Task: estimate the r²SCAN with semicore states result for an O atom (bonded to 1 In, 1 Ga and 2 Zn at 1.89 to 2.31 Å) in amorphous InGaZnO4 quenched at 270 K/ps (defect-free, quenched sample 7) (remark: such values missed their lab check; a learned potential made the glass).
Answer: C_Q(¹⁷O) -1.60 MHz